Relaxed structures from a DFT study of SiH2I adsorbed on Si-terminated NbSi2(10-12) precovered with 9.1 Cl per nm²

They can include metastable forms and reference structures, such as a clean host or a free molecule. Learned potentials proposed many of the starting structures, and made any amorphous part.

A slab (Cl14H2INb27Si61), relaxed in rev-vdW-DF2 with the first 45 atoms held:
105
Lattice="14.3393 0 0 -4.658 10.7008 0 0 0 25" pbc="T T F"
Si 10.837 1.617 6
Si 6.56 2.243 6.037
Si -0.275 5.184 6
Si 9.787 5.81 6.037
Si 2.952 8.751 6
Si -1.325 9.377 6.037
Si 13.782 0.504 6.487
Si 2.67 4.071 6.487
Si 5.897 7.638 6.487
Nb 8.364 0.541 6.881
Si 4.105 1.081 6.863
Nb 11.592 4.108 6.881
Si 7.332 4.648 6.863
Nb 0.479 7.674 6.881
Si 10.559 8.215 6.863
Nb 0.284 2.986 7.313
Nb 3.511 6.553 7.313
Nb 6.738 10.12 7.313
Nb 1.702 0.082 7.744
Nb 4.929 3.648 7.744
Nb 8.156 7.215 7.744
Si 9.119 3.031 7.763
Si -1.993 6.598 7.763
Si 1.234 10.165 7.763
Si 12.238 1.901 8.138
Si 1.126 5.468 8.138
Si 4.353 9.035 8.138
Si 6.803 2.023 8.588
Si 2.526 2.649 8.626
Si 10.03 5.59 8.588
Si 5.753 6.216 8.626
Si -1.082 9.157 8.588
Si 8.981 9.783 8.626
Si 9.748 0.911 9.076
Si -1.364 4.478 9.076
Si 1.863 8.045 9.076
Nb 4.331 0.947 9.47
Si 0.071 1.487 9.451
Nb 7.558 4.514 9.47
Si 3.298 5.054 9.451
Nb 10.785 8.081 9.47
Si 6.525 8.621 9.451
Nb 10.589 3.393 9.901
Nb -0.523 6.96 9.901
Nb 2.704 10.526 9.901
Nb 12.013 0.484 10.322
Nb 0.899 4.059 10.29
Si 8.342 6.999 10.349
Nb 4.125 7.592 10.278
Si -2.768 10.582 10.343
Si 5.106 3.426 10.365
Si 8.209 2.291 10.712
Si 11.408 5.864 10.678
Si 0.318 9.426 10.696
Si 2.718 2.428 11.165
Si 5.922 5.918 11.211
Si 1.732 6.638 11.209
Si 9.233 9.548 11.229
Si 4.934 10.251 11.249
Si 12.869 3.08 11.314
Si 5.708 1.295 11.615
Si 8.897 4.861 11.679
Si -2.206 8.492 11.776
Nb 0.313 1.369 12.05
Nb 3.528 4.926 12.023
Si -0.789 5.417 12.021
Nb 6.753 8.535 11.972
Si 10.396 1.892 12.111
Si 2.473 9.051 12.131
Nb 3.418 0.191 12.464
Nb 6.607 3.663 12.619
Nb 9.793 7.27 12.554
Nb 7.89 0.925 12.844
Nb 11.153 4.527 12.823
Nb 0.095 7.959 12.796
Si 4.431 8.004 12.805
Si 12.086 0.417 12.934
Si 7.409 6.346 13.073
Si 4.097 2.661 13.163
Si 1.198 5.159 13.185
Si -3.608 10.008 13.284
Si -2.123 6.776 13.548
Si 9.117 3.098 13.698
Si 1.056 10.223 13.678
Si 1.738 2.955 13.844
Cl 3.994 6.376 14.135
Si 6.164 9.384 14.246
Si 13.526 1.779 14.268
Cl 6.432 2.1 14.673
Cl 9.823 5.737 14.661
Cl 9.559 8.825 14.667
Cl 6.723 5.235 14.777
Cl 1.069 6.649 14.848
Cl 12.513 3.612 14.87
Cl -2.044 10.43 14.904
Cl 4.436 10.512 14.917
Cl -1.911 7.229 15.59
Cl 9.347 2.897 15.791
Cl 1.194 9.876 15.764
Cl 6.666 8.691 16.134
Cl 13.654 1.001 16.197
Si 1.915 3.061 16.247
H 0.796 3.868 16.819
H 2.007 1.736 16.906
I 4.008 4.189 16.936

A slab (Cl14H2INb27Si61), relaxed in rev-vdW-DF2 with the first 45 atoms held:
105
Lattice="14.3393 0 0 -4.658 10.7008 0 0 0 25" pbc="T T F"
Si 10.837 1.617 6
Si 6.56 2.243 6.037
Si -0.275 5.184 6
Si 9.787 5.81 6.037
Si 2.952 8.751 6
Si -1.325 9.377 6.037
Si 13.782 0.504 6.487
Si 2.67 4.071 6.487
Si 5.897 7.638 6.487
Nb 8.364 0.541 6.881
Si 4.105 1.081 6.863
Nb 11.592 4.108 6.881
Si 7.332 4.648 6.863
Nb 0.479 7.674 6.881
Si 10.559 8.215 6.863
Nb 0.284 2.986 7.313
Nb 3.511 6.553 7.313
Nb 6.738 10.12 7.313
Nb 1.702 0.082 7.744
Nb 4.929 3.648 7.744
Nb 8.156 7.215 7.744
Si 9.119 3.031 7.763
Si -1.993 6.598 7.763
Si 1.234 10.165 7.763
Si 12.238 1.901 8.138
Si 1.126 5.468 8.138
Si 4.353 9.035 8.138
Si 6.803 2.023 8.588
Si 2.526 2.649 8.626
Si 10.03 5.59 8.588
Si 5.753 6.216 8.626
Si -1.082 9.157 8.588
Si 8.981 9.783 8.626
Si 9.748 0.911 9.076
Si -1.364 4.478 9.076
Si 1.863 8.045 9.076
Nb 4.331 0.947 9.47
Si 0.071 1.487 9.451
Nb 7.558 4.514 9.47
Si 3.298 5.054 9.451
Nb 10.785 8.081 9.47
Si 6.525 8.621 9.451
Nb 10.589 3.393 9.901
Nb -0.523 6.96 9.901
Nb 2.704 10.526 9.901
Nb 12.007 0.502 10.296
Nb 0.889 4.056 10.288
Si 8.332 7.023 10.318
Nb 4.125 7.594 10.278
Si 5.094 3.448 10.361
Si -2.771 10.619 10.388
Si 8.217 2.283 10.671
Si 11.442 5.828 10.719
Si 0.322 9.43 10.709
Si 2.678 2.406 11.243
Si 12.84 3.1 11.235
Si 6.01 5.987 11.245
Si 1.715 6.642 11.231
Si 9.187 9.587 11.248
Si 4.955 10.209 11.23
Si -2.134 8.498 11.567
Si 5.678 1.298 11.702
Si 8.946 4.963 11.748
Nb 0.273 1.394 12.037
Nb 3.547 4.989 11.972
Nb 6.765 8.518 12.006
Si 10.477 1.835 12.064
Si -0.733 5.428 12.057
Si 2.481 9.02 12.12
Nb 9.858 7.353 12.41
Nb 3.378 0.108 12.628
Nb 6.572 3.71 12.557
Nb 7.955 0.904 12.798
Si 4.436 7.948 12.838
Si 12.287 0.305 12.857
Si 1.26 4.37 12.945
Nb 0.036 7.991 12.858
Nb 11.255 4.404 12.987
Si 4.174 2.78 13.085
Si 8.973 3.157 13.321
Si 7.554 6.497 13.292
Si -3.788 9.893 13.308
Si -2.204 6.853 13.488
Si 1.19 10.22 13.71
Si 12.598 2.374 14.023
Cl 3.83 6.365 14.15
Si 0.631 2.643 14.308
Si 6.211 9.395 14.265
Cl 6.724 2.184 14.694
Cl 6.596 5.23 14.743
Cl -1.448 9.117 14.695
Cl 3.442 1.668 14.818
Cl 0.888 6.796 14.826
Cl 9.269 0.031 14.882
Cl 9.152 7.054 14.864
Cl 9.702 3.809 15.174
Cl -2.137 5.641 15.271
Cl 9.93 10.091 15.328
Cl 1.457 10.013 15.788
Cl 12.217 1.765 16.043
Cl 6.646 8.782 16.18
H 2.262 4.239 16.421
Si 1.023 3.41 16.501
H -0.133 4.215 16.975
I 1.458 1.632 18.148

A slab (Cl14H2INb27Si61), relaxed in rev-vdW-DF2 with the first 45 atoms held:
105
Lattice="14.3393 0 0 -4.658 10.7008 0 0 0 25" pbc="T T F"
Si 10.837 1.617 6
Si 6.56 2.243 6.037
Si -0.275 5.184 6
Si 9.787 5.81 6.037
Si 2.952 8.751 6
Si -1.325 9.377 6.037
Si 13.782 0.504 6.487
Si 2.67 4.071 6.487
Si 5.897 7.638 6.487
Nb 8.364 0.541 6.881
Si 4.105 1.081 6.863
Nb 11.592 4.108 6.881
Si 7.332 4.648 6.863
Nb 0.479 7.674 6.881
Si 10.559 8.215 6.863
Nb 0.284 2.986 7.313
Nb 3.511 6.553 7.313
Nb 6.738 10.12 7.313
Nb 1.702 0.082 7.744
Nb 4.929 3.648 7.744
Nb 8.156 7.215 7.744
Si 9.119 3.031 7.763
Si -1.993 6.598 7.763
Si 1.234 10.165 7.763
Si 12.238 1.901 8.138
Si 1.126 5.468 8.138
Si 4.353 9.035 8.138
Si 6.803 2.023 8.588
Si 2.526 2.649 8.626
Si 10.03 5.59 8.588
Si 5.753 6.216 8.626
Si -1.082 9.157 8.588
Si 8.981 9.783 8.626
Si 9.748 0.911 9.076
Si -1.364 4.478 9.076
Si 1.863 8.045 9.076
Nb 4.331 0.947 9.47
Si 0.071 1.487 9.451
Nb 7.558 4.514 9.47
Si 3.298 5.054 9.451
Nb 10.785 8.081 9.47
Si 6.525 8.621 9.451
Nb 10.589 3.393 9.901
Nb -0.523 6.96 9.901
Nb 2.704 10.526 9.901
Nb 12.018 0.49 10.306
Nb 0.914 4.073 10.288
Nb 4.116 7.583 10.268
Si -2.785 10.585 10.332
Si 5.105 3.476 10.366
Si 8.316 7.009 10.378
Si 8.231 2.287 10.705
Si 11.445 5.855 10.675
Si 0.293 9.412 10.729
Si 2.747 2.423 11.221
Si 5.918 5.933 11.244
Si 1.709 6.658 11.229
Si 9.183 9.542 11.235
Si 4.973 10.228 11.243
Si 12.812 3.032 11.275
Si 5.703 1.373 11.597
Si 8.933 4.867 11.689
Si -2.114 8.509 11.71
Nb 0.301 1.38 11.965
Nb 3.459 4.952 12.002
Si 2.451 9.025 12.021
Si 10.444 1.87 12.118
Si -0.667 5.327 12.075
Nb 6.739 8.541 12.124
Nb 3.351 0.234 12.501
Nb 6.654 3.648 12.601
Nb 9.809 7.303 12.556
Nb 7.904 0.854 12.795
Nb 11.189 4.496 12.823
Si 4.405 8.027 12.818
Si 12.108 0.38 12.948
Si 1.141 3.675 12.853
Nb 0.149 7.976 12.983
Si 7.415 6.314 13.125
Si -3.629 9.957 13.103
Si 4.197 2.782 13.181
Si -2.146 6.756 13.335
Si 0.998 10.389 13.525
Si 9.119 3.055 13.674
Si 1.201 5.721 13.853
Cl 3.83 6.33 14.125
Si -0.712 1.815 14.212
H 2.768 0.263 14.414
Cl 6.511 1.934 14.694
Cl 9.955 5.799 14.713
Cl 9.832 8.919 14.746
Si 6.185 9.153 14.723
Cl 6.691 5.116 14.772
Si 3.191 1.733 14.949
Cl 12.453 3.52 14.876
Cl 4.321 10.437 14.86
H 1.936 2.473 15.186
Cl -1.42 7.546 15.161
Cl 1.344 8.999 15.198
Cl 9.335 2.891 15.763
Cl 1.296 5.354 15.929
Cl -0.021 1.37 16.124
Cl 5.56 7.747 16.192
Cl 7.172 10.311 16.175
I 4.062 1.184 17.179

A slab (Cl14H2INb27Si61), relaxed in rev-vdW-DF2 with the first 45 atoms held:
105
Lattice="14.3393 0 0 -4.658 10.7008 0 0 0 25" pbc="T T F"
Si 10.837 1.617 6
Si 6.56 2.243 6.037
Si -0.275 5.184 6
Si 9.787 5.81 6.037
Si 2.952 8.751 6
Si -1.325 9.377 6.037
Si 13.782 0.504 6.487
Si 2.67 4.071 6.487
Si 5.897 7.638 6.487
Nb 8.364 0.541 6.881
Si 4.105 1.081 6.863
Nb 11.592 4.108 6.881
Si 7.332 4.648 6.863
Nb 0.479 7.674 6.881
Si 10.559 8.215 6.863
Nb 0.284 2.986 7.313
Nb 3.511 6.553 7.313
Nb 6.738 10.12 7.313
Nb 1.702 0.082 7.744
Nb 4.929 3.648 7.744
Nb 8.156 7.215 7.744
Si 9.119 3.031 7.763
Si -1.993 6.598 7.763
Si 1.234 10.165 7.763
Si 12.238 1.901 8.138
Si 1.126 5.468 8.138
Si 4.353 9.035 8.138
Si 6.803 2.023 8.588
Si 2.526 2.649 8.626
Si 10.03 5.59 8.588
Si 5.753 6.216 8.626
Si -1.082 9.157 8.588
Si 8.981 9.783 8.626
Si 9.748 0.911 9.076
Si -1.364 4.478 9.076
Si 1.863 8.045 9.076
Nb 4.331 0.947 9.47
Si 0.071 1.487 9.451
Nb 7.558 4.514 9.47
Si 3.298 5.054 9.451
Nb 10.785 8.081 9.47
Si 6.525 8.621 9.451
Nb 10.589 3.393 9.901
Nb -0.523 6.96 9.901
Nb 2.704 10.526 9.901
Nb 12.008 0.495 10.292
Nb 0.886 4.073 10.298
Si 8.335 7.018 10.319
Nb 4.124 7.592 10.275
Si -2.783 10.609 10.343
Si 5.09 3.456 10.366
Si 8.221 2.28 10.676
Si 11.424 5.833 10.721
Si 0.318 9.424 10.688
Si 12.858 3.114 11.234
Si 1.717 6.643 11.219
Si 4.959 10.217 11.224
Si 2.632 2.455 11.29
Si 6.006 5.986 11.254
Si 9.197 9.577 11.269
Si -2.137 8.499 11.631
Si 5.698 1.328 11.684
Si 8.939 4.954 11.752
Nb 0.26 1.375 12.007
Nb 3.553 5.007 11.987
Si -0.776 5.445 12.033
Nb 6.774 8.519 12.001
Si 10.485 1.834 12.074
Si 2.473 9.022 12.101
Nb 3.392 0.182 12.434
Nb 9.856 7.341 12.423
Nb 6.578 3.707 12.559
Si 12.283 0.296 12.849
Nb 7.944 0.886 12.802
Nb 0.037 7.966 12.829
Si 4.449 8.003 12.821
Nb 11.239 4.395 12.982
Si 4.164 2.76 13.094
Si 1.263 4.83 13.183
Si 8.969 3.132 13.32
Si 7.556 6.493 13.285
Si -3.701 9.914 13.278
Si -2.232 6.894 13.598
Si 1.123 10.195 13.662
Si 12.677 2.383 13.927
Cl 3.945 6.411 14.148
Si 0.745 2.8 14.158
Si 6.247 9.42 14.265
Cl 3.439 1.427 14.736
Cl 6.691 2.152 14.701
Cl 1.004 6.519 14.745
Cl 6.655 5.214 14.756
Cl 9.186 7.093 14.887
Cl 4.592 10.699 14.887
Cl -1.47 8.481 14.972
Cl 9.707 3.781 15.172
Cl -2.055 5.41 15.217
Cl -4.226 10.126 15.321
Cl 1.383 9.923 15.743
Cl 12.328 1.786 15.971
Cl 6.738 8.871 16.186
Si 0.919 3.052 16.511
H -0.119 3.983 17.031
I 3.079 4.193 17.041
H 0.948 1.77 17.263

A slab (Cl14H2INb27Si61), relaxed in rev-vdW-DF2 with the first 45 atoms held:
105
Lattice="14.3393 0 0 -4.658 10.7008 0 0 0 25" pbc="T T F"
Si 10.837 1.617 6
Si 6.56 2.243 6.037
Si -0.275 5.184 6
Si 9.787 5.81 6.037
Si 2.952 8.751 6
Si -1.325 9.377 6.037
Si 13.782 0.504 6.487
Si 2.67 4.071 6.487
Si 5.897 7.638 6.487
Nb 8.364 0.541 6.881
Si 4.105 1.081 6.863
Nb 11.592 4.108 6.881
Si 7.332 4.648 6.863
Nb 0.479 7.674 6.881
Si 10.559 8.215 6.863
Nb 0.284 2.986 7.313
Nb 3.511 6.553 7.313
Nb 6.738 10.12 7.313
Nb 1.702 0.082 7.744
Nb 4.929 3.648 7.744
Nb 8.156 7.215 7.744
Si 9.119 3.031 7.763
Si -1.993 6.598 7.763
Si 1.234 10.165 7.763
Si 12.238 1.901 8.138
Si 1.126 5.468 8.138
Si 4.353 9.035 8.138
Si 6.803 2.023 8.588
Si 2.526 2.649 8.626
Si 10.03 5.59 8.588
Si 5.753 6.216 8.626
Si -1.082 9.157 8.588
Si 8.981 9.783 8.626
Si 9.748 0.911 9.076
Si -1.364 4.478 9.076
Si 1.863 8.045 9.076
Nb 4.331 0.947 9.47
Si 0.071 1.487 9.451
Nb 7.558 4.514 9.47
Si 3.298 5.054 9.451
Nb 10.785 8.081 9.47
Si 6.525 8.621 9.451
Nb 10.589 3.393 9.901
Nb -0.523 6.96 9.901
Nb 2.704 10.526 9.901
Nb 11.999 0.493 10.274
Nb 0.903 4.046 10.296
Si 8.323 6.994 10.318
Nb 4.117 7.634 10.324
Si 5.099 3.441 10.373
Si -2.771 10.624 10.386
Si 8.223 2.298 10.707
Si 11.404 5.853 10.692
Si 0.364 9.418 10.701
Si 12.87 3.076 11.189
Si 5.967 5.932 11.202
Si 1.752 6.625 11.198
Si 9.174 9.552 11.223
Si 4.932 10.202 11.288
Si 2.639 2.402 11.403
Si -2.152 8.501 11.566
Si 5.709 1.271 11.67
Si 8.966 4.85 11.669
Nb 0.236 1.341 12.027
Nb 3.599 4.966 12.049
Si -0.728 5.352 11.976
Nb 6.741 8.516 11.977
Si 2.581 8.997 12.083
Si 10.414 1.886 12.152
Nb 9.84 7.309 12.465
Nb 3.415 0.021 12.617
Nb 6.654 3.688 12.574
Si 12.238 0.264 12.807
Nb 0.064 7.97 12.792
Nb 7.965 0.977 12.853
Nb 11.212 4.487 12.904
Si 4.445 7.383 12.942
Si 7.486 6.382 13.079
Si 4.245 2.725 13.207
Si 1.268 5.097 13.175
Si -2.106 6.805 13.334
Si -3.806 9.881 13.308
Si 1.279 10.152 13.678
Si 12.591 2.369 13.831
Si 9.09 3.252 13.766
Si 0.705 2.998 14.009
Si 6.142 9.307 14.236
H 9.92 7.589 14.344
Si 9.74 5.923 14.605
Cl 6.517 2.152 14.674
Cl 3.753 4.471 14.684
Cl -1.397 8.983 14.685
Cl 3.386 1.391 14.773
Cl 6.648 5.36 14.76
Cl 1.031 6.618 14.806
Cl 9.33 0.041 14.898
Cl 4.017 7.624 15.021
Cl -4.308 10.069 15.359
I -2.188 5.456 15.72
Cl 12.237 1.759 15.828
Cl 1.499 9.908 15.761
Cl 9.16 3.117 15.909
H 9.095 6.022 15.938
Cl 0.881 3.066 16.09
Cl 6.97 8.833 16.064

A slab (Cl14Nb27Si60), relaxed in rev-vdW-DF2 with the first 45 atoms held:
101
Lattice="14.3393 0 0 -4.658 10.7008 0 0 0 25" pbc="T T F"
Si 10.837 1.617 6
Si 6.56 2.243 6.037
Si -0.275 5.184 6
Si 9.787 5.81 6.037
Si 2.952 8.751 6
Si -1.325 9.377 6.037
Si 13.782 0.504 6.487
Si 2.67 4.071 6.487
Si 5.897 7.638 6.487
Nb 8.364 0.541 6.881
Si 4.105 1.081 6.863
Nb 11.592 4.108 6.881
Si 7.332 4.648 6.863
Nb 0.479 7.674 6.881
Si 10.559 8.215 6.863
Nb 0.284 2.986 7.313
Nb 3.511 6.553 7.313
Nb 6.738 10.12 7.313
Nb 1.702 0.082 7.744
Nb 4.929 3.648 7.744
Nb 8.156 7.215 7.744
Si 9.119 3.031 7.763
Si -1.993 6.598 7.763
Si 1.234 10.165 7.763
Si 12.238 1.901 8.138
Si 1.126 5.468 8.138
Si 4.353 9.035 8.138
Si 6.803 2.023 8.588
Si 2.526 2.649 8.626
Si 10.03 5.59 8.588
Si 5.753 6.216 8.626
Si -1.082 9.157 8.588
Si 8.981 9.783 8.626
Si 9.748 0.911 9.076
Si -1.364 4.478 9.076
Si 1.863 8.045 9.076
Nb 4.331 0.947 9.47
Si 0.071 1.487 9.451
Nb 7.558 4.514 9.47
Si 3.298 5.054 9.451
Nb 10.785 8.081 9.47
Si 6.525 8.621 9.451
Nb 10.589 3.393 9.901
Nb -0.523 6.96 9.901
Nb 2.704 10.526 9.901
Nb 12.011 0.481 10.326
Si 8.334 6.999 10.347
Nb 4.12 7.587 10.283
Si -2.776 10.588 10.335
Si 5.117 3.428 10.37
Nb 0.914 4.065 10.362
Si 8.205 2.289 10.715
Si 11.415 5.858 10.669
Si 0.303 9.421 10.717
Si 2.77 2.403 11.102
Si 5.942 5.937 11.207
Si 1.735 6.685 11.209
Si 9.224 9.54 11.229
Si 12.847 3.079 11.304
Si 4.932 10.256 11.254
Si 5.71 1.293 11.619
Si 8.902 4.872 11.694
Si -2.214 8.53 11.751
Nb 0.265 1.357 12.005
Nb 3.53 4.958 11.998
Si -0.755 5.409 12.019
Nb 6.749 8.545 11.977
Si 10.395 1.884 12.111
Si 2.443 9.057 12.145
Nb 3.397 0.224 12.476
Nb 9.773 7.29 12.539
Nb 6.595 3.678 12.615
Nb 11.162 4.515 12.822
Si 4.427 8.006 12.811
Nb 7.879 0.922 12.853
Nb 0.072 7.973 12.864
Si 12.091 0.452 12.968
Si 7.412 6.361 13.087
Si 4.09 2.689 13.152
Si 1.668 3.224 13.23
Si 1.228 5.449 13.267
Si -3.599 10.079 13.309
Si -2.193 6.773 13.377
Si 9.113 3.095 13.685
Si 0.998 10.253 13.728
Cl 4.082 6.328 14.142
Si 6.187 9.428 14.247
Si -0.716 1.808 14.261
Cl 6.434 2.131 14.673
Cl 9.961 5.814 14.722
Cl 9.61 8.876 14.68
Cl 6.812 5.24 14.817
Cl 2.55 0.069 14.941
Cl 12.541 3.61 14.852
Cl 4.417 10.502 14.919
Cl 1.252 6.757 14.996
Cl -1.604 7.677 15.175
Cl 9.354 2.922 15.777
Cl 1.173 9.993 15.83
Cl 6.721 8.779 16.143
Cl -0.402 1.168 16.207
